At the PET-OMat-S (machine-learned potential) level, aluminum scandium nitride (AlSc₄N₅) (R3̄m) ((0001) plane strained biaxially by +2%) shows a strain energy of 12.56 meV/atom and a mean in-plane normal stress in the tension-positive convention of 8.973 GPa.
According to MACE-MPA-0 (machine-learned potential), cobalt nickel silicide (Co₃NiSi₄) (R3) (-4.5% [11̄00] uniaxial strain) has a strain energy of 21.82 meV/atom and a uniaxial normal stress (compression negative) of -14.39 GPa.
At the PBE level, LaGaSc2O6 (R3) (-1.2% biaxial strain in the (10-10) plane) shows a strain energy of 2.615 meV/atom and a mean in-plane normal stress in the tension-positive convention of -2.899 GPa.
At the PBEsol level, wurtzite gallium(III) arsenide (-1.6% [11̄00] uniaxial strain) shows a strain energy of 2.098 meV/atom and a uniaxial normal stress (compression negative) of -1.790 GPa.
At the MACE-MPA-0 (machine-learned potential) level, the Co-Ag-Cu compound CoAgCu₃ (Imm2) (-1% [010] uniaxial strain) shows a strain energy of 0.181 meV/atom and a uniaxial normal stress (compression negative) of -0.425 GPa.
At the EAM (force field) level, FeAg (R-3m) (+0.8% biaxial strain in the (10-10) plane) shows a strain energy of 1.137 meV/atom and a mean in-plane normal stress in the tension-positive convention of 1.517 GPa.
According to r2SCAN, AuTe2I (Pmma) (+4.5% shear strain between [010] and [100]) has a strain energy of 0.724 meV/atom and a τ of 0.156 GPa.
According to PET-OMat-S (machine-learned potential), TaGeSi (I4mm) (-2% [110] uniaxial strain) has a strain energy of 6.131 meV/atom and a uniaxial normal stress (compression negative) of -6.471 GPa.
At the SevenNet-0 (machine-learned potential) level, HfSnSi₂O₈ (I4̄m2) (under +4.5% shear between [100] and [001]) shows a strain energy of 5.789 meV/atom and a τ of 3.670 GPa.
At the PBEsol level, sodium hydroxide (R3m) (under +2.25% shear between [0001] and [112̄0]) shows a strain energy of 0.378 meV/atom and a τ of 0.545 GPa.
At the PET-MAD-S 1.6 (machine-learned potential) level, Ga₃AlN₃P (P3m1) (under +4.5% shear between [112̄0] and [11̄00]) shows a strain energy of 6.233 meV/atom and a τ of 3.432 GPa.
At the r2SCAN level, indium gallium phosphide (InGaP₂) (P3m1) ((0001) plane strained biaxially by -2.4%) shows a strain energy of 14.67 meV/atom and a mean in-plane normal stress in the tension-positive convention of -4.356 GPa.
According to r2SCAN, sodium metaphosphate (R3̄c) ((0001)-plane biaxial strain: +3%, cell clamped out of plane) (remark: doubtful) has a strain energy of 6.336 meV/atom.
At the vdW-DF-cx level, magnesium zinc oxide (Mg₃ZnO₄) (P4/mmm) (-2.4% [001] uniaxial strain) shows a strain energy of 4.498 meV/atom and a uniaxial normal stress (compression negative) of -6.540 GPa.
At the PBEsol level, magnesium mercury sulfide (MgHgS₂) (R3m) ((0001) plane strained biaxially by -1.5%) shows a strain energy of 3.439 meV/atom and a mean in-plane normal stress in the tension-positive convention of -1.493 GPa.
At the rigid-ion Morse (force field) level, hexagonal BTO ((0001)-plane biaxial strain: -3%, cell clamped out of plane) shows a strain energy of 28.45 meV/atom and a mean in-plane normal stress in the tension-positive convention of -12.30 GPa.
At the r2SCAN+D3(BJ) level, Sb2S3 (R-3m) (-1% biaxial strain in the (0001) plane) (remark: doubtful: it includes the strain energy of another functional's geometry) shows a strain energy of 1.217 meV/atom.
According to r2SCAN+rVV10, InGa₃TeSe₃ (P3m1) ((0001) plane strained biaxially by +0.75%) has a strain energy of 0.978 meV/atom and a mean in-plane normal stress in the tension-positive convention of 0.759 GPa.
According to r2SCAN, gallium aluminum indium oxide (GaAl₂InO₆) (R3) (under +1.5% shear between [11̄00] and [0001]) has a strain energy of 0.677 meV/atom and a τ of 1.489 GPa.
According to EAM (force field), beta-Ta (P42/mnm) (+1% biaxial strain in the (001) plane) has a strain energy of 3.763 meV/atom and a mean in-plane normal stress in the tension-positive convention of 3.254 GPa.
At the rigid-ion Morse (force field) level, GeSi₃O₈ (Pmmm) (-1.5% [001] uniaxial strain) shows a strain energy of 2.781 meV/atom and a uniaxial normal stress (compression negative) of -7.031 GPa.
At the SevenNet-l3i5+D3(BJ) (machine-learned potential) level, Mo₄SSe₇ (P3m1) ((0001)-plane biaxial strain: +1.6%, cell clamped out of plane) shows a strain energy of 6.429 meV/atom and a mean in-plane normal stress in the tension-positive convention of 3.182 GPa.
According to MACE-MPA-0 (machine-learned potential), tantalum tungsten nitride (Ta₃W₃N₄) (P4mm) (+0.5% [110] uniaxial strain) has a strain energy of 0.393 meV/atom and a uniaxial normal stress (compression negative) of 2.191 GPa.
According to PBE, fluorite CdF2 (Fm-3m) (+1% biaxial strain in the (111) plane) has a strain energy of 0.519 meV/atom and a mean in-plane normal stress in the tension-positive convention of 0.822 GPa.
According to PET-OMat-S (machine-learned potential), bismuth scandium indium nitride (BiSc₂InN₄) (P4/mmm) ((001) plane strained biaxially by -2%) has a strain energy of 11.22 meV/atom and a mean in-plane normal stress in the tension-positive convention of -6.973 GPa.
At the PBEsol level, GeSiO₄ (P4̄2₁m) ((001) plane strained biaxially by +1.2%) shows a strain energy of 2.901 meV/atom and a mean in-plane normal stress in the tension-positive convention of 4.848 GPa.
According to revPBE, Pb3SnS2Se2 (Pmmm) (-3% uniaxial strain along [100], other dimensions held) has a strain energy of 6.864 meV/atom and a uniaxial normal stress (compression negative) of -2.607 GPa.
According to r2SCAN, yttrium scandium nitride (YSc₂N₃) (C2/m) ((001) plane strained biaxially by +0.5%) has a strain energy of 0.869 meV/atom and a mean in-plane normal stress in the tension-positive convention of 2.203 GPa.
According to Stillinger-Weber (force field), a freestanding sheet of tungsten molybdenum sulfide (WMoS₄) (under an in-plane biaxial strain of +1%) has a strain energy of 2.471 meV/atom and a mean in-plane stress (σxx + σyy)/2 (negative in compression) of 1.370 N/m.
At the r2SCAN level, Sb₄Se₃SI₄ (Pm) (-2% [100] uniaxial strain) (remark: doubtful: it includes the strain energy of another functional's geometry) shows a strain energy of 5.420 meV/atom.
At the PBEsol level, CdMgGa4O8 (F-43m) (-2% biaxial strain in the (001) plane) shows a strain energy of 5.132 meV/atom and a mean in-plane normal stress in the tension-positive convention of -3.652 GPa.
According to PET-OMAD-S (machine-learned potential), AgCu11Al4 (P-4m2) (+0.5% biaxial strain in the (001) plane) has a strain energy of 0.194 meV/atom and a mean in-plane normal stress in the tension-positive convention of 0.487 GPa.